DFT results

[B3LYP-D4/C-PCM with 12 explicit outer waters] monocation [RhCl(OH)(H2O)4]⁺ in water solution, singlet with an octahedral ligand arrangement: mean bond length from Rh to Cl = 2.350 Å, mean bond length from Rh to hydroxide = 2.011 Å, mean bond length from Rh to water = 2.076 Å, number of hydrogen bonds donated to the outer waters = 8, number of hydrogen bonds accepted from the outer waters = 5